Computed values

Q: What does DFT (PBEsol) give for the band of the O-H stretch of weakly hydrogen-bonded OH bonded to Si (one mode per cell) at the reacting site before the step O-HfCl3* + iPrOH → O-HfCl2(OiPr)* + HCl (earlier: HfCl4 binds at O-H and loses Cl as HCl) on Q³ α-cristobalite SiO2(101) surface (4.9 SiOH nm⁻²) (1.6 nm² cell) (remark: such values missed their lab check in r2SCAN+rVV10)?
A: The harmonic frequency is 3611 cm-1.

Q: What does DFT (PBEsol) give for the band of the O-H stretch of hydrogen-bonded OH bonded to two Hf (one mode per cell) at the reacting site before the step O-H* + GaEt3 → O-GaEt2* + C2H6 on hydroxylated monoclinic HfO2(-111), with 2.3 terminal OH and 2.3 bridging OH per nm² (1.3 nm² cell) (remark: such values missed their lab check in r2SCAN+rVV10)?
A: The harmonic frequency is 2687 cm-1.

Task: estimate the r²SCAN+rVV10 result for the band of the antisymmetric N-H stretch of weakly hydrogen-bonded NH2 bonded to Hf and Si (the higher in wavenumber of 2 such; one mode per cell) at the reacting site after the step N-H* + N-HfCl3* → (N)2HfCl2* + HCl (earlier: HfCl4 binds at N-H and loses Cl as HCl) on β-Si3N4(0001) with 6.0 NH2 and 6.0 NH per nm² (1.5 nm² cell) (remark: such values missed their lab check in r2SCAN+rVV10; the product may have lower forms).
Answer: harmonic frequency 3544 cm-1 and harmonic freq. (deuterated, H → D) 2605 cm-1

Task: estimate the r²SCAN+rVV10 result for the band of the Ge-H stretch of GeH bonded to three Si (one mode per cell) at the reacting site after the step NH3(g) → NH2* + H* (at neighbouring atoms of two dimers in one row (bare Ge and bare Ge)) on clean Si(001)-2×1 (2.4 nm² cell) (remark: the product may have lower forms).
Answer: harmonic frequency 2104 cm-1, ν_anh (Morse estimate) 2024 cm-1 and harmonic freq. (deuterated, H → D) 1498 cm-1

Task: estimate the DFT (PBEsol) result for the band of the bend of CH bonded to two C and two Mo (mixed with the C-C stretch of CH bonded to two C and two Mo; the 3rd highest in wavenumber of 7 such; 2 modes per cell) at the reacting site before the step C5H5* + H* → CpH (earlier: CpH dissociates at a bond to H) on bare Mo(110) (1.1 nm² cell) (remark: such values missed their lab check in r2SCAN+rVV10).
Answer: intensity-weighted mean harmonic frequency 1187 cm-1

Q: What does r²SCAN+rVV10 give for a gain peak (mostly the symmetric C-H stretch of CH3 bonded to N) in the infrared difference spectrum (after less before, reacting groups only, field normal to the surface, 20 cm-1 line width) of the step Ta(NMe2)5 → Ta(NMe2)4* + NMe2* on bare Ru(0001) (1.0 nm² cell) (remark: such values missed their lab check in r2SCAN+rVV10; the product may have lower forms)?
A: The harmonic frequency is 2913 cm-1.

Q: What does r²SCAN+rVV10 give for the band of the Ga-O stretch of OH bonded to Ga (one mode per cell) at the reacting site after the step O-H* + Si(OEt)4 → O-Si(OEt)3* + EtOH on amorphous InGaZnO4 with 6.9 OH per nm² (1.2 nm² cell) (remark: such values missed their lab check in r2SCAN+rVV10; one small patch, and a learned potential made the glass; the product may have lower forms)?
A: The harmonic frequency is 687 cm-1 and the harmonic freq. (deuterated, H → D) is 676 cm-1.

Q: What does DFT (PBEsol) give for the band of the rock of CH3 bonded to Al (mixed with the Al-C stretch of CH3 bonded to Al; 2 modes per cell) at the reacting site before the step Cl* + AlMe2* → AlMe2Cl (earlier: AlMe2Cl monomer dissociates at its bond to Cl) on uncovered (111) face of iridium (1.0 nm² cell) (remark: such values missed their lab check in r2SCAN+rVV10)?
A: The intensity-weighted mean harmonic frequency is 639 cm-1.

Q: What does DFT (r2SCAN) give for B on the Si site next to O in an interstitial position in 4H-SiC (4H polytype, charge -1, Cs symmetry, local vibrational mode: the 4th highest of 5, in a phonon gap) (remark: its lab check passed, but had no case like this)?
A: The harmonic vibrational frequency is 708 cm-1 and the harmonic local-mode frequency with boron-10 substituted for the defect's boron-11 atom is 716 cm-1.